Formula, Space group, expt., Method, Result
Cd2 Ni3 S2, "R-3m, #166", -, PBEsol, electron-phonon resistivity at 300 K 15.9 micro-ohm cm
Sc3BeN, Pm-3m, -, r2SCAN+rVV10, magnetic moment per atom 0.00 μB/atom
ZrNi4P2, P42/mnm, -, r2SCAN+rVV10, formation energy per atom -0.86 eV per atom
orthorhombic PdSe2, "Pbca, #61", -, "r2SCAN+rVV10, for the best-conducting or the mean polarisation", "interband onset energy (interband ε₂ = 1, best-conducting or average polarisation) 0.77 eV"
Hg2 O4 W1, "P2/c, #13", Hg2 O4 W1 (phase not stated): formation enthalpy -958 kJ/mol (298 K), r2SCAN+rVV10, formation energy per atom -1.43 eV per atom
PuNi3-type ThFe3, -, -, r²SCAN, r.m.s. velocity on the Fermi surface 2.44 10⁵ m/s; squared plasma energy (ħω_p)² of the majority spin channel less that of the minority channel 1.4 eV²
Pt3 Y5, "P4/ncc, #130", -, r²SCAN, density 8.68 g/cm^3; energy relative to competing phases -2 meV/atom; cohesive energy of the solid 5.79 eV per atom; Fermi-level density of states 0.75 per eV per atom
O6 Pb2 Sb1 Sc1, "R3, #146", -, a fit to the RPA's screening (on r2SCAN's bands), range-separation parameter μ 1.39 Å⁻¹
Re1 Ta3 Tc2, "P-3m1, #164", -, r²SCAN, electron-phonon resistivity at 300 K 3.9 micro-ohm cm
Ag2 Ba1 S2, "P-3m1, #164", -, HSE06, computed lowest direct bandgap 2.00 eV
NaRaF3, Pm-3m, -, r2SCAN+rVV10, volume per atom 15.2 Å^3/atom
P1 S4 Sb1, "C2, #5", -, HSE06, computed bandgap 2.25 eV
Rb3 Sb1 Te4, "I-43m, #217", -, r2SCAN+rVV10, formation energy per atom -0.81 eV per atom
N1 O1 P1, "P2221, #17", -, r²SCAN, magnetic moment per atom 0.00 μB/atom
K4 O4 Ti1, "P-43m, #215", -, "a calculation of effective masses (r2SCAN on HSE06's structure, without spin-orbit coupling)", avg. mh* 29.69 m0; conduction-band density of states effective mass 0.61 m0; smallest principal value of the conduction-band effective mass tensor 0.62 m0; effective electron mass mn* in the direction of largest mass 0.62 m0; vertical energy gap from the conduction band edge to the next band up 1.02 eV; density of states effective mass of holes mdh 32.82 m0
Ca1 Cd2 P2, "P-3m1, #164", -, "HSE06 with spin-orbit coupling where it matters, averaged at 300 K", average hole effective mass (HSE06) 0.57 m0